DFT results

According to GGA-PBEsol, CsTlCu2I4 (I222) has a formation energy of -0.68 eV per atom.